Computed values

formula; symmetry; system; method; remark; result
InS; C2/m, No. 12; +0.5% (001) biaxial strain; r2SCAN+rVV10; -; "mh* (harmonic average over directions) 0.366 mₑ; energy difference ΔE with respect to the unstrained lattice 0.290 meV atom⁻¹; mean in-plane stress (negative in compression) 0.395 GPa"
cubic perovskite PbSnO₃; -; -; r2SCAN; doubtful; mh* (harmonic average over directions) 1.427 mₑ
ordered Ba₀.₅Sr₀.₅Sb₂O₆; P2/m, No. 10; -2.25% (001) biaxial strain; PBE; doubtful; "mh* (harmonic average over directions) 2.774 mₑ; energy difference ΔE with respect to the unstrained lattice 13.44 meV atom⁻¹"
InAl3N4; Pm; +4.5% biaxial strain in the (001) plane; PBEsol; -; mh* (harmonic average over directions) 2.797 mₑ
Ag2PbO2; C2/c; -3% uniaxial strain along [100]; PBE; doubtful; mh* (harmonic average over directions) 0.966 mₑ
ordered SrZr₀.₅Ti₀.₅O₃; P4/mcc, No. 124; -; PW91; doubtful; mh* (harmonic average over directions) 2.166 mₑ
In4Ga4SSe7; P3m1; at 8 GPa; PBE+D3(BJ); -; mh* (harmonic average over directions) 0.297 mₑ
ScAlO₃; R-3c, No. 167; external pressure of 5 GPa; AM05; doubtful: the differences between the cells may be largely numerical noise or rounding; mh* (harmonic average over directions) 0.916 mₑ